Calculated properties

Compound  Symmetry  Theory  Result
tetragonal Ca-Au-Sn compound Ca2AuSn  P4/mmm  DFT-r2SCAN  principal EFG component V_zz at the Au site 10.6 ×10²¹ V/m²; EFG asymmetry (Au) 0.00
rhombohedral Ca-Ir-Sn compound CaIr3Sn7  R-3c  DFT-r2SCAN  principal EFG component V_zz at the Ir site -8.34 ×10²¹ V/m²; EFG asymmetry (Ir) 0.74
tetragonal silver gold germanide Ag3Au4Ge  I4/mmm  DFT-r2SCAN  principal EFG component V_zz at the Au site -6.16 ×10²¹ V/m²; EFG asymmetry (Au) 0.93; Au NQCC (absolute value) 81.4 MHz; Au NQR frequency ν_NQR (highest line) 46.2 MHz
Ba6Pd2Pt  Pnnm  DFT-r2SCAN  principal EFG component V_zz at the Pt site 7.04 ×10²¹ V/m²; EFG asymmetry (Pt) 0.54
orthorhombic Zr-Pt-Zn compound Zr2PtZn  Amm2  DFT-r2SCAN  principal EFG component V_zz at the Pt site 29.3 ×10²¹ V/m²; EFG asymmetry (Pt) 0.08
orthorhombic strontium terbium gold telluride SrTbAuTe3  Cmcm  r2SCAN+rVV10  principal EFG component V_zz at the Au site 6.22 ×10²¹ V/m²; EFG asymmetry (Au) 0.66; Au NQCC (absolute value) 82.3 MHz; Au NQR frequency ν_NQR (highest line) 44.0 MHz
Pd2AuZn4  I4/mmm  DFT-r2SCAN  principal EFG component V_zz at the Au site 16.0 ×10²¹ V/m²; EFG asymmetry (Au) 0.00
tetragonal barium nickel gold phosphide BaNiAuP  P4/nmm  DFT-r2SCAN  principal EFG component V_zz at the Au site 42.4 ×10²¹ V/m²; EFG asymmetry (Au) 0.00; Au NQCC (absolute value) 561 MHz; Au NQR frequency ν_NQR (highest line) 281 MHz
Pd4AuBi2  C2/m  DFT-r2SCAN  principal EFG component V_zz at the Au site 10.0 ×10²¹ V/m²; EFG asymmetry (Au) 0.92; Au NQCC (absolute value) 132 MHz; Au NQR frequency ν_NQR (highest line) 74.9 MHz
rhombohedral nickel platinum germanide Ni2PtGe4  R-3m  DFT-r2SCAN  principal EFG component V_zz at the Pt site -21.9 ×10²¹ V/m²; EFG asymmetry (Pt) 0.00
orthorhombic La-Pt-Zn compound La2PtZn3  Pmm2  DFT-r2SCAN  principal EFG component V_zz at the Pt site 40.1 ×10²¹ V/m²; EFG asymmetry (Pt) 0.12
monoclinic Pd-Au-Bi compound Pd6AuBi3  C2/m  DFT-r2SCAN  principal EFG component V_zz at the Au site -24.1 ×10²¹ V/m²; EFG asymmetry (Au) 0.76; Au NQCC (absolute value) 319 MHz; Au NQR frequency ν_NQR (highest line) 174 MHz
orthorhombic calcium gold tin nitride Ca4AuSnN2  Amm2  DFT-r2SCAN  principal EFG component V_zz at the Au site -43.2 ×10²¹ V/m²; EFG asymmetry (Au) 0.09; Au NQCC (absolute value) 571 MHz; Au NQR frequency ν_NQR (highest line) 286 MHz
orthorhombic Y-Ir-In compound Y11Ir4In9  Cmmm  DFT-r2SCAN  principal EFG component V_zz at the Ir site 36.4 ×10²¹ V/m²; EFG asymmetry (Ir) 0.44; Ir NQCC (absolute value) 718 MHz; Ir NQR frequency ν_NQR (highest line) 370 MHz
tetragonal Ba-Sr-Au compound BaSr2Au4  I-42d  DFT-r2SCAN  principal EFG component V_zz at the Au site -10.5 ×10²¹ V/m²; EFG asymmetry (Au) 0.47; Au NQCC (absolute value) 139 MHz; Au NQR frequency ν_NQR (highest line) 72.3 MHz
rhombohedral yttrium platinum aluminum germanide YPtAl4Ge2  R-3m  DFT-r2SCAN  principal EFG component V_zz at the Pt site -2.58 ×10²¹ V/m²; EFG asymmetry (Pt) 0.00
Ca4PdPt  C2/c  DFT-r2SCAN  principal EFG component V_zz at the Pt site 9.77 ×10²¹ V/m²; EFG asymmetry (Pt) 0.62
orthorhombic Sr-Hg-In compound Sr3HgIn  Cmcm  DFT-r2SCAN  principal EFG component V_zz at the Hg site -1.86 ×10²¹ V/m²; EFG asymmetry (Hg) 0.06; Hg NQCC (absolute value) 17.4 MHz; Hg NQR frequency ν_NQR (highest line) 8.71 MHz
rhombohedral Zr-Rh-Pt compound Zr6RhPt  R-3  DFT-r2SCAN  principal EFG component V_zz at the Pt site -2.53 ×10²¹ V/m²; EFG asymmetry (Pt) 0.00
tetragonal yttrium iridium germanide YIrGe  P4/nmm  DFT-r2SCAN  principal EFG component V_zz at the Ir site -5.74 ×10²¹ V/m²; EFG asymmetry (Ir) 0.00; Ir NQCC (absolute value) 113 MHz; Ir NQR frequency ν_NQR (highest line) 56.6 MHz
BaRhB  P4/nmm  r2SCAN+rVV10  principal EFG component V_zz at the Ba site -15.9 ×10²¹ V/m²; EFG asymmetry (Ba) 0.00; Ba NQCC (absolute value) 90.9 MHz; Ba NQR frequency ν_NQR (highest line) 45.4 MHz
LaY2Rh  Pnma  DFT-r2SCAN  principal EFG component V_zz at the Rh site 14.5 ×10²¹ V/m²; EFG asymmetry (Rh) 0.40
tetragonal rubidium barium osmium oxide Rb2BaOs2O7  I4/mmm  DFT-r2SCAN  principal EFG component V_zz at the Os site -17.8 ×10²¹ V/m²; EFG asymmetry (Os) 0.00; Os NQCC (absolute value) 370 MHz; Os NQR frequency ν_NQR (highest line) 185 MHz
tetragonal strontium rhodium iridium arsenide Sr2RhIr3As4  P-4m2  DFT-r2SCAN  principal EFG component V_zz at the Rh site -1.64 ×10²¹ V/m²